Computed values

Ca-for-Al substitution at the (11$\bar{2}$0) 180° domain wall of wurtzite-structure AlN, armchair IDB, q = -1, 107 Å² of boundary per defect by HSE06 on r2SCAN+rVV10 geometries (remark: not checked against measurements; uncorrected for its images' field, which can attract the wall) => defect–domain-wall binding energy (positive = attractive) 0.042 eV, defect energy offset between the two domains, magnitude 0.000 eV
Gd in place of Hf at the head-to-tail 90° domain wall on (011) in polar orthorhombic (Pca21) HfO2, a twin that exchanges b and c, by the operation (a,c,b), charge -1, defect at (0, 0, 0) of the non-polar parent's cell, one defect per 74 Å² of wall by HSE06 on r2SCAN+rVV10 geometries (remark: not checked against measurements; the periodic cell distorts the wall's potential step; the wall slides freely from some places; uncorrected for its images' field, which can attract the wall) => defect–domain-wall binding energy (positive = attractive) 0.039 eV
Sr impurity replacing Hf at the 180° DW on (010) in the polar o-phase (Pca2_1) of Hf$_{0.5}$Zr$_{0.5}$O$_2$, tetragonal distortion in antiphase across a Pbca-like boundary, polar layers not offset, cation planes alternating along the c axis, net charge -2, defect at nonpolar parent coordinates (0, 0, 0), 53 Å² of boundary per defect by r2SCAN on r2SCAN+rVV10 geometries (remark: not checked against measurements; uncorrected for its images' field, which can attract the wall) => defect–domain-wall binding energy (positive = attractive) 0.107 eV, defect energy offset between the two domains, magnitude 0.000 eV
Nb impurity replacing Hf at the 180° DW on (010) in the polar o-phase (Pca2_1) of HfO$_2$, defect of charge +1 at (0, 0, 0) in paraelectric parent coordinates, one per 53 Å² of Pbca-like wall, tetragonal pattern inverted, polar layers unshifted by PBEsol on r2SCAN+rVV10 geometries (remark: not checked against measurements; uncorrected for its images' field, which can attract the wall) => defect–domain-wall binding energy (positive = attractive) -0.005 eV, defect energy offset between the two domains, magnitude 0.000 eV
Y-for-Al substitution at the (10$\bar{1}$0) 180° domain wall of wurtzite-structure AlN, zigzag polarity inversion boundary (IDB*), +2% biaxial strain normal to [0001], defect charge 0 e, one defect for every 93 Å² of boundary by PBEsol on r2SCAN+rVV10 geometries (remark: not checked against measurements) => defect–domain-wall binding energy (positive = attractive) 0.157 eV, defect energy offset between the two domains, magnitude 0.000 eV
substitutional Y on the Zr site with a paired O vacancy at the 180° domain boundary on the (010) plane in polar Pca2₁ ZrO$_2$, X$_2$^- mode changes sign across the DW, polar layers unshifted (locally Pbca), q = +1, pair at (0, 0, 0) and (-0.25, -0.25, -0.25) in the nonpolar reference cell, O_3c site, 1 pair/54 Å² of DW by r2SCAN on r2SCAN+rVV10 geometries (remark: not checked against measurements; uncorrected for its images' field, which can attract the wall) => defect–domain-wall binding energy (positive = attractive) -0.012 eV, defect energy offset between the two domains, magnitude 0.657 eV
interstitial O at the 180° domain wall on (010) in polar orthorhombic (Pca21) HfO2, defect of charge -2 at (0, 0, 0.5) in paraelectric parent coordinates, one per 53 Å² of Pbca-like wall, tetragonal pattern inverted, polar layers unshifted by r2SCAN on r2SCAN+rVV10 geometries (remark: not checked against measurements; the defect partly reverses its neighbours; the defect changes its form as the wall passes; a layer can be half reversed, so the wall's places are only nominal; the extra O can hold its layer partly reversed; uncorrected for its images' field, which can attract the wall) => defect–domain-wall binding energy (positive = attractive) 0.016 eV
Li-for-Zn substitution at the (21$\bar{3}$0) 180° domain wall of wurtzite-structure ZnO, IDB* structure, kink-kink separation 2.5 cells, kink-mediated wall motion using the existing kinks, defect charge state q = -1, areal density 1/(89 Å²) on the wall by r2SCAN on r2SCAN+rVV10 geometries (remark: not checked against measurements; uncorrected for its images' field, which can attract the wall) => defect–domain-wall binding energy (positive = attractive) 0.057 eV, defect energy offset between the two domains, magnitude 0.000 eV
Be in place of Al at the 180° domain wall on (10-10) in wurtzite AlN, the zigzag inversion boundary IDB*, charge -1, one defect per 93 Å² of wall by PBEsol on r2SCAN+rVV10 geometries (remark: not checked against measurements; uncorrected for its images' field, which can attract the wall) => defect–domain-wall binding energy (positive = attractive) 0.143 eV, defect energy offset between the two domains, magnitude 0.000 eV
Mg_Al complexed with Hf_Al at the (21$\bar{3}$0) wall between 180° domains in wurtzite-structured AlN, IDB* inversion domain boundary, kinks every 2½ unit cells, wall step by motion of these kinks, defect charge 0, positions (0.333, 0.667, 0) and (-0.333, 0.333, -0.5) in units of the nonpolar parent's lattice vectors, 1 defect per 82 Å² of wall by r2SCAN on r2SCAN+rVV10 geometries (remark: not checked against measurements) => defect–domain-wall binding energy (positive = attractive) 0.039 eV, defect energy offset between the two domains, magnitude 0.077 eV
Al in place of Hf paired with a vacancy of O at the 180° domain wall on (010) in polar orthorhombic (Pca21) Hf0.5Zr0.5O2, with the tetragonal pattern kept and the polar layers in register, cations ordered in planes that alternate along c, charge +1, defect at (0, 0, 0) and (-0.25, -0.25, -0.25) of the non-polar parent's cell, 3-fold O site, one defect per 53 Å² of wall by r2SCAN+rVV10 (remark: not checked against measurements; the defect partly reverses its neighbours; the wall slides freely from some places; uncorrected for its images' field, which can attract the wall) => defect–domain-wall binding energy (positive = attractive) 0.925 eV
substitutional La on the Hf site with a paired O vacancy at the 180° domain boundary on the (100) plane in polar Pca2₁ Hf$_{0.5}$Zr$_{0.5}$O$_2$, wall reversing the tetragonal pattern but preserving polar-layer alignment, cations ordered in alternating c planes, one defect pair per 51 Å² of wall, overall charge +1, nonpolar parent-cell positions (0, 0, 0) and (0.25, -0.25, 0.25), oxygen site with 3-fold coordination by LDA on r2SCAN+rVV10 geometries (remark: not checked against measurements; the defect changes its form as the wall passes; a layer can be half reversed, so the wall's places are only nominal; the defect's form is only metastable; the wall slides freely from some places; uncorrected for its images' field, which can attract the wall) => defect–domain-wall binding energy (positive = attractive) 1.270 eV
Sc in place of Ti at the 180° domain wall on (100) in tetragonal PbTiO3, with a and b clamped to SrTiO3, charge -1, defect at (0.5, 0.5, 0.5) of the non-polar parent's cell, one defect per 65 Å² of wall by PBEsol on r2SCAN+rVV10 geometries (remark: not checked against measurements; uncorrected for its images' field, which can attract the wall) => defect–domain-wall binding energy (positive = attractive) 0.092 eV, defect energy offset between the two domains, magnitude 0.001 eV
W impurity replacing Hf at the 180° DW on (010) in the polar o-phase (Pca2_1) of HfO$_2$, defect of charge +2 at (0, 0, 0) in paraelectric parent coordinates, one per 106 Å² of Pbca-like wall, tetragonal pattern inverted, polar layers unshifted by r2SCAN on r2SCAN+rVV10 geometries (remark: not checked against measurements; uncorrected for its images' field, which can attract the wall) => defect–domain-wall binding energy (positive = attractive) -0.008 eV, defect energy offset between the two domains, magnitude 0.001 eV
positively charged hydrogen interstitial bound to O at the 180° domain wall on the (11$\bar{2}$0) plane of wurtzite ZnO, armchair IDB, q = +1, 116 Å² of boundary per defect by r2SCAN+rVV10 (remark: not checked against measurements; the defect partly reverses its neighbours; uncorrected for its images' field, which can attract the wall) => defect–domain-wall binding energy (positive = attractive) 0.368 eV, defect energy offset between the two domains, magnitude 0.000 eV
Si in place of Al paired with C in place of N at the 180° domain wall on (10-10) in wurtzite AlN, the zigzag inversion boundary IDB*, charge 0, defect at (0.333, 0.667, 0) and (0.333, 0.667, -0.5) of the non-polar parent's cell, one defect per 93 Å² of wall by LDA on r2SCAN+rVV10 geometries (remark: not checked against measurements) => defect–domain-wall binding energy (positive = attractive) 0.122 eV, defect energy offset between the two domains, magnitude 0.715 eV
a proton bound to O at the 180° domain wall on (100) in tetragonal PbTiO3, with a and b clamped to SrTiO3, charge +1, defect at (0, 0.5, 0.5) of the non-polar parent's cell, one defect per 65 Å² of wall by r2SCAN on r2SCAN+rVV10 geometries (remark: not checked against measurements; uncorrected for its images' field, which can attract the wall) => defect–domain-wall binding energy (positive = attractive) 0.207 eV, defect energy offset between the two domains, magnitude 0.000 eV
co-substituted Sc_Al–O_N pair at the 180° (10$\bar{1}$0) DW in wurtzite-phase AlN, IDB* (zigzag) domain wall, defect charge +1, positions (0.333, 0.667, 0) and (0.333, 0.667, 0.5) in units of the non-polar parent lattice vectors, 93 Å² of wall per defect by r2SCAN on r2SCAN+rVV10 geometries (remark: not checked against measurements; uncorrected for its images' field, which can attract the wall) => defect–domain-wall binding energy (positive = attractive) 0.130 eV, defect energy offset between the two domains, magnitude 0.291 eV
180° domain wall on (10$\bar{1}$0) in wurtzite-type AlN containing a N vacancy, zigzag polarity inversion boundary (IDB*), -2% biaxial strain normal to [0001], defect charge +1 e, one defect for every 92 Å² of boundary by r2SCAN on r2SCAN+rVV10 geometries (remark: not checked against measurements; uncorrected for its images' field, which can attract the wall) => defect–domain-wall binding energy (positive = attractive) 0.266 eV, defect energy offset between the two domains, magnitude 0.000 eV
B-for-Al substitution at the (21$\bar{3}$0) 180° domain wall of wurtzite-structure AlN, IDB* kinked at intervals of 2½ cells, wall step carried by those kinks, +4% equibiaxial strain normal to P, charge 0, areal defect density on the wall of 1 per 83 Å² by PBEsol on r2SCAN+rVV10 geometries (remark: not checked against measurements) => defect–domain-wall binding energy (positive = attractive) 0.093 eV, defect energy offset between the two domains, magnitude 0.000 eV
La in place of Zr paired with a vacancy of O at the 180° domain wall on (010) in polar orthorhombic (Pca21) ZrO2, with the tetragonal pattern reversed and the polar layers in register, which is locally Pbca, charge +1, defect at (0, 0, 0) and (0.25, -0.25, 0.25) of the non-polar parent's cell, 3-fold O site, one defect per 54 Å² of wall by PBEsol on r2SCAN+rVV10 geometries (remark: not checked against measurements; the defect's form is only metastable; uncorrected for its images' field, which can attract the wall) => defect–domain-wall binding energy (positive = attractive) 0.065 eV, defect energy offset between the two domains, magnitude 0.001 eV
proton bound to O at the 180° domain wall on (11-20) in R3c LiNbO3, Y domain wall, defect in charge state +1 at fractional (0.625, 0.875, 0.25) of the non-polar rhombohedral parent cell, 82 Å² of wall area per defect by LDA on r2SCAN+rVV10 geometries (remark: not checked against measurements; uncorrected for its images' field, which can attract the wall) => defect–domain-wall binding energy (positive = attractive) 0.090 eV, defect energy offset between the two domains, magnitude 0.002 eV
As-for-N substitution at the (21$\bar{3}$0) 180° domain wall of wurtzite-structure GaN, IDB* structure, kink-kink separation 2.5 cells, kink-mediated wall motion using the existing kinks, defect charge state q = 0, areal density 1/(87 Å²) on the wall by HSE06 on r2SCAN+rVV10 geometries (remark: not checked against measurements) => defect–domain-wall binding energy (positive = attractive) 0.043 eV, defect energy offset between the two domains, magnitude 0.000 eV
Ga-for-Zn substitution at the (21$\bar{3}$0) 180° domain wall of wurtzite-structure ZnO, IDB* structure, kink-kink separation 2.5 cells, kink-mediated wall motion using the existing kinks, defect charge state q = +1, areal density 1/(89 Å²) on the wall by r2SCAN+rVV10 (remark: not checked against measurements; uncorrected for its images' field, which can attract the wall) => defect–domain-wall binding energy (positive = attractive) 0.083 eV, defect energy offset between the two domains, magnitude 0.000 eV
Y in place of Hf paired with a vacancy of O at the 180° domain wall on (100) in polar orthorhombic (Pca21) Hf0.5Zr0.5O2, with the tetragonal pattern kept and the polar layers in register, cations ordered in planes that alternate along c, charge +1, defect at (0, 0, 0) and (0.25, -0.25, 0.25) of the non-polar parent's cell, 3-fold O site, one defect per 51 Å² of wall by LDA on r2SCAN+rVV10 geometries (remark: not checked against measurements; the defect changes its form as the wall passes; a layer can be half reversed, so the wall's places are only nominal; the wall slides freely from some places; the fixed cell favours places midway through a step; the wall is held partway through a step, so it depends on the defects' spacing; uncorrected for its images' field, which can attract the wall) => defect–domain-wall binding energy (positive = attractive) 0.583 eV
vacancy of oxygen at the 180-degree domain wall on (010) in polar orthorhombic (Pca21) Hf$_{0.5}$Zr$_{0.5}$O$_2$, with the tetragonal pattern reversed and the polar layers in register, which is locally Pbca, cations ordered in planes that alternate along c, at +1% biaxial strain across the polar axis, charge +2, defect at (0.25, 0.25, 0.25) of the non-polar parent's cell, 4-fold O site, one defect per 53 Å² of wall by LDA on r2SCAN+rVV10 geometries (remark: not checked against measurements; uncorrected for its images' field, which can attract the wall) => defect–domain-wall binding energy (positive = attractive) -0.001 eV, defect energy offset between the two domains, magnitude 0.088 eV
Sc_Al–Sc_Al pair at the 180° (10$\bar{1}$0) domain wall in wurtzite AlN, IDB* (zigzag) domain wall, defect charge 0, positions (0.333, 0.667, 0) and (-0.333, 0.333, 0.5) in units of the non-polar parent lattice vectors, 93 Å² of wall per defect by LDA on r2SCAN+rVV10 geometries (remark: not checked against measurements) => defect–domain-wall binding energy (positive = attractive) 0.069 eV, defect energy offset between the two domains, magnitude 0.001 eV
W impurity replacing Zr at the 180° DW on (010) in the polar o-phase (Pca2_1) of ZrO$_2$, defect of charge +2 at (0, 0, 0) in paraelectric parent coordinates, one per 54 Å² of Pbca-like wall, tetragonal pattern inverted, polar layers unshifted by PBEsol on r2SCAN+rVV10 geometries (remark: not checked against measurements; uncorrected for its images' field, which can attract the wall) => defect–domain-wall binding energy (positive = attractive) -0.010 eV, defect energy offset between the two domains, magnitude 0.002 eV
Ta in place of Hf paired with N in place of O at the 180° domain wall on (010) in polar orthorhombic (Pca21) Hf0.5Zr0.5O2, with the tetragonal pattern reversed and the polar layers in register, which is locally Pbca, cations ordered in planes that alternate along c, charge 0, defect at (0, 0, 0) and (0.25, -0.25, -0.25) of the non-polar parent's cell, 3-fold O site, one defect per 53 Å² of wall by r2SCAN+rVV10 (remark: not checked against measurements) => defect–domain-wall binding energy (positive = attractive) -0.004 eV, defect energy offset between the two domains, magnitude 0.360 eV
Zr-for-Al substitution at the (21$\bar{3}$0) 180° domain wall of wurtzite-structure AlN, IDB* structure, kink-kink separation 2.5 cells, kink-mediated wall motion using the existing kinks, defect charge state q = +1, areal density 1/(82 Å²) on the wall by r2SCAN+rVV10 (remark: not checked against measurements; uncorrected for its images' field, which can attract the wall) => defect–domain-wall binding energy (positive = attractive) 0.052 eV, defect energy offset between the two domains, magnitude 0.000 eV
Hf-for-Al substitution at the (21$\bar{3}$0) 180° domain wall of wurtzite-structure AlN, IDB* kinked at intervals of 2½ cells, wall step carried by those kinks, +2% equibiaxial strain normal to P, charge +1, areal defect density on the wall of 1 per 82 Å² by LDA on r2SCAN+rVV10 geometries (remark: not checked against measurements; uncorrected for its images' field, which can attract the wall) => defect–domain-wall binding energy (positive = attractive) 0.112 eV, defect energy offset between the two domains, magnitude 0.000 eV
a vacancy of Al paired with O in place of N at the 180° domain wall on (21-30) in wurtzite AlN, an IDB* with a kink every 2½ cells, whose step moves those kinks, charge -2, defect at (0.333, 0.667, 0) and (0.333, 0.667, -0.5) of the non-polar parent's cell, one defect per 82 Å² of wall by PBEsol on r2SCAN+rVV10 geometries (remark: not checked against measurements; the defect partly reverses its neighbours; uncorrected for its images' field, which can attract the wall) => defect–domain-wall binding energy (positive = attractive) 0.292 eV, defect energy offset between the two domains, magnitude 0.819 eV